DFT results

Task: estimate the PBE0-D3(BJ)//ωB97X-D3(BJ) result for the gas-phase protolysis Pt(CH3)3Cp + CH3CH2OH → Pt(CH3CH2O)(CH3)2Cp + CH4 (remark: the same calculation in ωB97M-V missed its lab check on activation energies).
Answer: activation enthalpy at 298 K relative to the separated reactants on the singlet surface 166.4 kJ/mol

Task: estimate the r2SCAN result for a F–S defect pair (F(i)–S(Ge)) in α-germanium (at the measured lattice, charge +1) (remark: such values missed their lab check; one k-point can split like atoms by about 0.3 eV).
Answer: Ge 2p initial-state CLS (binding-energy scale, perfect-crystal reference) of one atom at a distance of 0.6 Å from the defect centre 0.54 eV, initial-state Ge 2p core-level binding-energy shift relative to the perfect crystal, averaged over 3 atoms 2.6 Å from the defect center 0.08 eV, initial-state Ge 2p core-level binding-energy shift relative to the perfect crystal, averaged over 3 atoms 4.0 Å from the defect center 0.98 eV, initial-state Ge 2p core-level binding-energy shift relative to the perfect crystal, averaged over 3 atoms 4.1 Å from the defect center 0.07 eV, initial-state Ge 2p core-level binding-energy shift relative to the perfect crystal, averaged over 4 atoms 4.6 Å from the defect center 0.30 eV and initial-state Ge 2p core-level binding-energy shift relative to the perfect crystal, averaged over 3 atoms 4.8 Å from the defect center 0.03 eV

Task: estimate the r2SCAN+rVV10 result for a stepped Rh(100) surface with a single Pt adatom at a close-packed step (remark: the program warned about an electronic state; the slab's magnetism may be an artefact).
Answer: total-energy difference, adatom at the base of the step minus adatom on the terrace -0.383 eV

Q: What does DD-PBE0 on HSE06 geometries give for Ru on Sn's site in rutile SnO2 (P42/mnm) (charge +1, spin 3/2, about D2h symmetry, nucleus: O with 3 Sn at 2.05 to 2.07 Å, 3.62 Å from the atom with the most spin, mean of 4 alike)?
A: The Fermi contact hyperfine coupling a_iso of ¹⁷O is -0.15 MHz, the anisotropic part b of the ¹⁷O hyperfine interaction (A∥ = a_iso + 2b) is -0.23 MHz, the nuclear quadrupole coupling constant of ¹⁷O is 6.73 MHz and the ∫(ρ↑ − ρ↓) dV over the atom's Voronoi cell is 0.001 electrons.

Task: estimate the r2SCAN on PBEsol geometries result for a-Ru35Nb65 (melt-quenched) (remark: not fully relaxed; a learned potential made the glass).
Answer: rough relative contribution of ruthenium to the PDOS at the Fermi level 36 % and rough relative contribution of niobium to the PDOS at the Fermi level 64 %

Task: estimate the PBEsol on HSE06 geometries result for a vacancy–In defect pair (Va(Ga)–In(Ga)) in wurtzite gallium mononitride (charge 0, spin 3/2, about Cs symmetry, nucleus: Ga with 4 N at 1.92 to 1.95 Å, 5.2 Å from the atom with the most spin, mean of 2 alike) (remark: the isotropic part lacks core polarization).
Answer: isotropic hyperfine parameter a(⁶⁹Ga) -27.7 MHz and b(⁶⁹Ga) (axial hf term, A∥ = a + 2b) 0.08 MHz

Task: estimate the PBEsol on HSE06 geometries result for Al on La's site next to Y on La's site in hexagonal La2O3 (P-3m1) (charge -1, spin 1/2, about Cs symmetry, nucleus: La with 7 O at 2.36 to 2.72 Å, 6.96 Å from the atom with the most spin).
Answer: ∫(ρ↑ − ρ↓) dV over the atom's Voronoi cell 0.006 electrons

Task: estimate the HSE06 on r2SCAN geometries result for a Ga atom (bonded to 5 O; 3.67 Å from the defect) at an O vacancy (charge +2; the missing O was bonded to 1 In and 2 Ga; nearest metals Ga at 2.5 Å, In at 2.7 Å, In at 3.4 Å, Ga at 3.6 Å and Ga at 3.7 Å) in amorphous oxide of In and Ga in the atomic ratio 1:5 (remark: such values missed their lab check; a learned potential made the glass; includes a lasting rearrangement of the glass).
Answer: ⁷¹Ga quadrupole coupling C_Q (eQV_zz/h) -17.6 MHz

Q: What does r2SCAN-D4//ωB97X-D3(BJ) give for the gas-phase ion-pair formation e⁻ + Mg(SiMe3)2 → Mg(SiMe3)⁺ + SiMe3⁻ + e⁻ (remark: not checked against measurements)?
A: The thermodynamic energy threshold E_thr at 0 K is 7.24 eV.

Task: estimate the r2SCAN+rVV10 result for one He atom + pristine 1L-MoSe2 (1H phase, no substrate) (at the transition state for passing through).
Answer: distance d from the membrane midplane 0.74 Å, Bader effective charge of He -0.12 e, shortest guest–sheet He–Mo distance 1.92 Å, pore widening, taken as the average in-plane shift of the nearest atoms away from the guest 0.09 Å, maximal single-atom displacement in the host sheet 0.24 Å and distortion energy of the sheet 0.88 eV

Q: What does LDA give for calcium and zirconium co-doped zinc blende Al0.75Sc0.25N, 8.33 at.% Ca and 8.33 at.% Zr on the cation sublattice (stress-free, one quasi-random Al28Sc12Zr4Ca4N48 cell) (remark: not checked against measurements)?
A: The a-axis length is 4.572 Å.

Task: estimate the PBEsol at r2SCAN's lattice result for a vacancy–N defect pair (Va(O)–N(O)) in tetragonal germanium(IV) oxide (charge +4, C1 but nearly Cs symmetry).
Answer: nitrogen–oxygen bond distance in the defect center 1.315 Å